| crystal | space group | system | theory | result |
|---|---|---|---|---|
| CsOH·3H$_2$O | P2$_1$/c | - | r²SCAN+rVV10 | formation energy from the elements -1.22 eV atom⁻¹ |
| CoV$_3$O$_8$ | P1 | - | r²SCAN+U shifted to the HSE06 gap | theoretical optical absorption onset relative to E$_g$ 0.08 eV; direct absorption onset at α = 10 μm⁻¹ 2.60 eV; linear absorption coefficient (direct transitions, 589 nm) 0.00 per μm; ideal PCE at 0.5 μm absorber thickness (direct transitions only) 13.5 % |
| MgAgIn$_2$ | I4/mmm | - | DFT-r2SCAN | Bader partial charge averaged over Mg sites 1.53 e; Bader partial charge averaged over Ag sites -0.79 e; Bader partial charge averaged over In sites -0.37 e |
| C$_2$H$_3$CuO$_2$ | P2$_1$/m | - | r²SCAN+rVV10 | Bader partial charge averaged over Cu sites 0.68 e; Bader partial charge averaged over H sites 0.06 e; Bader partial charge averaged over C sites 0.82 e; Bader partial charge averaged over O sites -1.24 e |
| CaRu4B4 | P42/nmc | 99Ru Mössbauer spectrum | DFT-r2SCAN | ruthenium isomer shift referenced to metallic ruthenium -0.20 mm/s; e²qQ for Ru -0.76 mm/s; V$_{zz}$(Ru) -9.75 ×10²¹ V/m²; asymmetry parameter of the electric field gradient at Ru 0.01 |
| MnFe$_3$Rh$_4$ | P4/mmm | - | DFT-r2SCAN | manganese 3d density of states at the Fermi energy per eV per manganese atom 0.13; iron 3d density of states at the Fermi energy per eV per iron atom 0.54; rhodium 4d density of states at the Fermi energy per eV per rhodium atom 0.12 |
| Sc$_3$Zn$_3$O | Fd-3m | - | DFT-r2SCAN | magnitude of C$_Q$(O) 0.793 MHz; highest ν$_{NQR}$(O) 0.238 MHz |
| Dy$_2$Pt$_7$In$_{16}$ | Cmmm | - | DFT-r2SCAN | reflectance (λ = 450 nm) 58 %; reflectance (λ = 550 nm) 59 %; reflectance (λ = 633 nm) 57 %; reflectance (λ = 650 nm) 56 % |
| Sc$_4$CoPdCu$_2$ | R-3m | - | DFT-r2SCAN | formation energy from the elements -0.43 eV atom⁻¹ |
| Zn3Al5 | P4/mmm | - | DFT-r2SCAN | theoretical band gap 0.00 eV |
| CaAu$_2$Sn$_2$ | P4/nmm | - | DFT-r2SCAN | number of electrons in occupied 5d states per Au atom 9.7; band center ε_5d − E$_F$ of occupied Au states -5.07 eV; number of electrons in occupied 5s states per Sn atom 1.6; band center ε_5s − E$_F$ of occupied Sn states -7.51 eV; number of electrons in occupied 5p states per Sn atom 3.2; band center ε_5p − E$_F$ of occupied Sn states -3.19 eV |
| C32H28N6NiO4 | P-1 | - | r²SCAN+rVV10 | local magnetic moment on Ni 1.61 μB |
| Co$_3$Ir$_2$ | R-3m | - | DFT-r2SCAN | average volume per atom 12.6 Å³/atom |
| NdAuIn | P-62m | - | DFT-r2SCAN | ρ × λ (worst axis) 50.0 ×10⁻¹⁶ Ω m² |
| BaZnAs2O7 | P21/c | - | DFT-r2SCAN | V$_{zz}$(Ba) -7.21 ×10²¹ V/m²; asymmetry parameter of the electric field gradient at Ba 0.84; magnitude of C$_Q$(Ba) 41.1 MHz; highest ν$_{NQR}$(Ba) 22.9 MHz; V$_{zz}$(Zn) 5.96 ×10²¹ V/m²; asymmetry parameter of the electric field gradient at Zn 0.43 |
| KCuMn$_2$Br$_8$ | P-3 | - | r²SCAN+U+rVV10 | bare plasma frequency ω$_{pl}$ 0.38 eV; root-mean-square Fermi velocity 1.25 ×10⁵ m/s; interconnect figure of merit ρλ 449 ×10⁻¹⁶ Ω m²; minimum unscreened plasma frequency 0.37 eV; ω$_p$,max 0.40 eV; ρλ product along the best axis 439 ×10⁻¹⁶ Ω m² |
| V$_2$FeGa | F-43m | - | DFT-r2SCAN | density of states at the Fermi energy 0.12 per eV per atom |
| Sc$_8$CO$_3$N$_4$ | R-3m | - | DFT-r2SCAN | V$_{zz}$(C) -0.19 ×10²¹ V/m²; asymmetry parameter of the electric field gradient at C 0.00; V$_{zz}$(O) 1.08 ×10²¹ V/m²; asymmetry parameter of the electric field gradient at O 0.65; magnitude of C$_Q$(O) 0.671 MHz; highest ν$_{NQR}$(O) 0.188 MHz |
| KAg$_3$VSe$_4$ | P-43m | - | r²SCAN+rVV10 | silver 4d density of states at the Fermi energy per eV per silver atom 0.031; vanadium 3d density of states at the Fermi energy per eV per vanadium atom 1.06; selenium 4p density of states at the Fermi energy per eV per selenium atom 0.11 |
| Mg3Pt12Zn | P4/mmm | - | DFT-r2SCAN | wavelength of the reflectance dip 610 nm; reflectivity at the bottom of the spectral dip 62 % |
| Ba$_2$Pd$_6$GaGe | C2/m | - | DFT-r2SCAN | density of states at the Fermi energy 0.36 per eV per atom |
| orthorhombic AlS₅ScSr₂ | No. 36 | - | DFT-HSE06 | theoretical E$_g$ (direct) 3.12 eV; theoretical band gap including spin-orbit coupling 2.96 eV |
| K4Ca(CN2)3 | Im-3m | - | DFT-r2SCAN | energy above the convex hull 41 meV/atom; cohesive energy (E$_{coh}$) 4.77 eV atom⁻¹; density 2.36 g/cc |
| indium thiobromide | P3m1 | - | r²SCAN+rVV10 | average volume per atom 26.1 Å³/atom |